Calculated properties

ZnSi3C2N2 (P-4m2, no. 115) by r2SCAN → net spin moment 0.0 Bohr magnetons per atom
CaYNi4Si4 (P4/mmm, no. 123) by r2SCAN → net spin moment 0.0 Bohr magnetons per atom